When HfS₂ (P-3m1) (1T, shear along [-1100] on (0001), with the other stress components fully relaxed) is calculated with r²SCAN+rVV10 (remark: the indices depend on the axes' setting, which may be turned 180° about c from the usual one), the d(Hf–S) of the most stretched bond at shear strain γ = 14% is 2.541 Å and the d(Hf–S) of the most stretched bond at shear strain γ = 17.5% is 2.541 Å.